Simulation summary

With LDA, we obtain for RuNiCo4 [C2/m] a magnetic moment per atom of 1.17 μB/atom.
With optB88-vdW, we obtain for Zr2NiAu [Pmc21] a N(E) within ~0.2 eV of EF of 0.981 states/eV per atom.
With r²SCAN, we obtain for ScRhSnAl4 [P4/mmm] (+1% isotropic strain within the (100) plane) an average volume per atom of 18.1 Å3/atom.
With PBEsol, we obtain for Zr6CSb [R-3] a formation energy per atom of -0.44 eV/atom.
Calculations on YAlCO [R-3m] with SevenNet-l3i5 (machine-learned potential) yield a formation energy per atom of -1.68 eV/atom.
With MACE-MPA-0 (machine-learned potential), we obtain for KHgN3O6 [R3] an average volume per atom of 16.2 Å3/atom.
Calculations on SbS [P-3m1] (+1% equibiaxial strain in (0001), other strain components zero) with r2SCAN+D3(BJ) yield a calculated band gap Eg of 0.00 eV.
Calculations on ordered ScSb0.5As0.5 [R-3m] with r²SCAN yield a c13 of 56.56 GPa, a c33 of 130.7 GPa, a c44 of 62.79 GPa, a Poisson's ratio (Hill) of 0.247, a polycrystalline longitudinal elastic wave velocity vl of 5.279 km/s and a polycrystalline transverse sound velocity of 3.059 km/s.
Calculations on Ga2ScB2N5 [R3m] with PET-MAD-S 1.6 (machine-learned potential) yield an average volume per atom of 9.7 Å3/atom.
With r²SCAN, we obtain for Mg5Zn [Amm2] (+2% biaxial strain in the (100) plane) an average volume per atom of 21.4 Å3/atom.
With PBEsol, we obtain for ordered Cd2Se0.5S0.5Po [Ama2] an average volume per atom of 31.4 Å3/atom.
Calculations on C4H5N3O2 [P1] (4.5 GPa) with rVV10 (remark: without LO-TO splitting) yield a highest Γ-point phonon frequency of 3185 cm-1.
Calculations on Hf4SnS10 [C2/m] with PET-OMAD-S+D3(BJ) (machine-learned potential) yield an average volume per atom of 20.5 Å3/atom.
Calculations on tin oxalate (SnC2O4) [C2/c] (-1.5% equibiaxial strain in (001), other strain components zero) with r2SCAN+rVV10 (remark: doubtful: the result may have an error that comes from the set-up or the analysis) yield a me* of 5.05 m_0.
With AM05, we obtain for Ba2TlSbO6 [R-3] (remark: without LO-TO splitting) a highest Γ-point phonon frequency of 673 cm-1.
With PBEsol, we obtain for strontium molybdenum trioxide (SrMoO3) [Imma] (ε_[001] = +1.5%, uniaxial) an a-axis length of 5.541 Å, a b of 7.878 Å, a c of 5.672 Å, a density of 6.212 g/cc, a mean NN distance of 2.128 Å and a shortest Mo–X distance (X in the first shell) of 1.972 Å. Experiment gives unstrained SrMoO3 (cubic perovskite, Pm-3m) a density of 6.127 g/cm³ (theoretical density).